Computed values

With r²SCAN, we obtain for Ti2V2C3 [C2/m] a cell parameter a of 10.07 Å, a lattice constant b of 3.025 Å, a c-axis length of 5.121 Å, a density ρ of 5.127 g/cc, an average nearest-neighbor distance of 2.038 Å and a β (conventional cell) of 104.0 degrees.
Calculations on InGaAl₅As₇ (indium gallium aluminum arsenide) [R3m] with GGA-PBEsol yield an E_f of -0.37 eV/atom.
With rev-vdW-DF2, we obtain for LaH₂I [R3̄m] (remark: without LO-TO splitting) a top zone-centre optical mode of 1045 cm⁻¹.
With HSE06+D3, we obtain for As₄Te₃S₃ [Cm] ((001) in-plane biaxial strain of +2.4%, no out-of-plane cell relaxation) an average nearest-neighbor distance of 2.448 Å, a shortest Te–neighbor distance in the first coordination shell of 2.668 Å and a maximum distance from Te to its first-shell neighbors of 3.083 Å.
Calculations on chalcopyrite CuAlSe2 [I-42d] (-1% uniaxial strain along [001]) with HSE yield a theoretical electronic band gap of 2.31 eV. When unstrained CuAlSe2 (I-42d) is measured, the band gap is 2.67 eV (direct).
Calculations on TiK₂PoO₆ [Fm3̄m] with HSE yield an electron band mass of 0.34 m_e.
With PBEsol+DMFT, we obtain for NiCs₂TeO₆ [P3̄m1] (at 4 GPa) a largest local d moment surviving at long times in the paramagnet of 0.018 Bohr magnetons and a largest equal-time local magnetic moment of any d shell of 1.176 Bohr magnetons.
Calculations on the Rh-Ru compound Rh₄Ru [R3̄m] (keeping the Rh₄Ni lattice) with GGA-PBEsol yield an average nearest-neighbor distance of 2.610 Å and an average nearest-neighbor distance at the 12-coordinate Ru site of 2.629 Å.
Calculations on Al5Sb3Se3 [Pmm2] (+1.6% uniaxial strain along [010]) with GGA-PBEsol yield an electron band mass of 0.20 m_e.
Calculations on Zn₃Hg₃SSe₅ [P3m1] (biaxially strained by +1.2% in the (0001) plane) with MACE-MPA-0 (machine-learned potential) yield a strain energy per atom of 2.030 meV per atom and a half-trace of the in-plane stress tensor (compression negative) of 1.008 GPa.
With GGA-PBEsol, we obtain for Mg₃HgSe₃Te [P3m1] an E_f of -0.90 eV/atom.
Calculations on Cu₂GeS₃ [Imm2] ((100) in-plane biaxial strain of +4.5%, no out-of-plane cell relaxation) with HLE17 yield a D(E) averaged from about 0.2 eV below to about 0.2 eV above E_F of 0.046 states/eV per atom.
With MACE-MPA-0 (machine-learned potential), we obtain for Pd₄La₂Si₄ON [P4/mmm] a bulk modulus B of 133 GPa.
With r²SCAN, we obtain for ZrGeSiN₄ [Imma] (biaxially strained by -0.5% in the (001) plane) a strain energy per atom of 0.826 meV per atom and a half-trace of the in-plane stress tensor (compression negative) of -2.262 GPa.
Calculations on K2NiF4-type ZnRb₂F₄ with HSE yield a cell volume per atom of 17.2 Å3/atom.
With DFT-LDA, we obtain for SnHf₄Se₆Te₄ [P3m1] a D(E) averaged from about 0.4 eV below to about 0.4 eV above E_F of 0.236 states/eV per atom.